First-principles data

SbAs3N4O4 (P1) was studied in r2SCAN, where its incompressibility equals 39 GPa.
Within PBEsol, neutral V_{Co} in NbRuCoNi (Pmmm) (cell size N_atoms = 32) is found to have a DOS near EF (about ±0.4 eV) of 0.934 states/eV per atom, a spin polarisation near the Fermi level of -8.09 %, a net spin magnetisation per cell of 4.951 Bohr magnetons and a maximum atom-resolved spin moment of 0.670 Bohr magnetons.
CaYAuGe (F-43m) was studied in HSE06 (remark: doubtful: it includes the strain energy of another functional's geometry), where its enthalpy of formation equals -0.78 eV per atom.
Within PBEsol, HfTiBi (Pnma) is found to have an incompressibility of 113 GPa.
Within BEEF-vdW, In_{Mn} in full-Heusler MnCo2Ge (1 out of 8) is found to have a DOS near EF (about ±0.4 eV) of 0.384 states/eV per atom, a spin polarisation near the Fermi level of 66.09 %, a net spin magnetisation per cell of 36.01 Bohr magnetons and a maximum atom-resolved spin moment of 3.087 Bohr magnetons.
Neutral V_{F} (site 1 of 3) in AgCu4F8 (C2/m) (cell size N_atoms = 26) was studied in HSE06, where its net spin magnetisation per cell equals 5 Bohr magnetons and its maximum atom-resolved spin moment equals 0.825 Bohr magnetons.
Within HSEsol, the (110) surface of SrLa4Se5 (I4/mmm) (12.1 Å thick) is found to have a calculated bandgap of 0.00 eV.
The (010) surface of La3NiSi3 (Imm2) (4.3 Å thick) was studied in LDA (remark: doubtful: it includes the strain energy of another functional's geometry), where its E_surf equals 1.39 J/m².
The (11-20) surface of CoPt2Ni4 (R3m) (5.2 Å film) was studied in r2SCAN, where its magnetic moment per atom equals 0.88 μB/atom.
Au_{Pt} (site 4 of 5) in RuPt12Pd3 (P4/mmm) (1 out of 24) was studied in OFR2 (remark: doubtful: it includes the strain energy of another functional's geometry), where its ΔE_sub equals 0.48 eV.
Within MS0, Zn substituting for Pd (site 2 of 3) in Hf3Pd5 (P4/mmm) (1 in 20) (remark: doubtful: it includes the strain energy of another functional's geometry) is found to have a ΔE_sub of 0.70 eV.
Within WC, Ag2Al2SeS3 (C2) (remark: doubtful) is found to have a direction-averaged hole mass mh (harmonic mean) of 1.100 mₑ.
Neutral V_{B} in BaPd4B (Pnma) (pure-element reservoirs, 24-atom supercell) was studied in r2SCAN+rVV10, where its defect formation enthalpy ΔHf equals 1.39 eV.
LiAuHg4In2S8 (Pm) was studied in r2SCAN, where its enthalpy of formation equals -0.51 eV per atom.
The (110) surface of MgPt2Al (P4/mmm) (6.1 Å thick) was studied in PBEsol, where its E_surf equals 1.67 J/m².
Within PBEsol, In_{Pb} in pyrite-type lead dioxide (1 out of 8) is found to have a net spin magnetisation per cell of 1.031 Bohr magnetons and a maximum atom-resolved spin moment of 0.097 Bohr magnetons.